First-principles data

Within DFT (PBEsol), Ta2MoPd in Fm-3m, no. 225 is found to have a calculated Eg of 0.0 eV.
Within HSEsol, Ag2GeTe2S in Cmc21, no. 36 is found to have a calculated Eg of 0.7 eV.
Within HSE06 hybrid DFT, RbB3S5 in P1, no. 1 (at the lattice parameters of KB3S5) is found to have a calculated Eg of 3.5 eV.
InAsS in P21/m, no. 11 was studied in HSE06 hybrid DFT, where its calculated Eg equals 0.0 eV.
Within HSE06 hybrid DFT, NaBaAs in F-43m, no. 216 is found to have a calculated Eg of 1.6 eV.
Within HSE06 hybrid DFT, gallium phosphide (GaP) is found to have a calculated Eg of 2.3 eV. Experimentally, GaP (F-43m) has a band gap of 2.24 eV (300 K).
Within HSE12, Al3P2As in P3m1, no. 156 is found to have a calculated Eg of 2.3 eV.
Within HSE06 hybrid DFT, BaScAl in I4/mmm, no. 139 is found to have a calculated Eg of 0.0 eV.